DFT results

crystal  case  theory  remark  bond length I-Si [Å]  bond length I-Ge (to the surface) [Å]  height above the adsorbate-free surface's top heavy atom [Å]
bare Ge(100), with buckled dimers (p(2×2))  I atom (in I2Si; bonded to Si, and to Ge of the surface; one of 2 alike) of reacted SiI4 (split into I2Si (on Ge) and 2 × I (on Ge)), coverage 0.78 per nm²  r²SCAN+rVV10  other products may be lower  2.74  2.77  2.1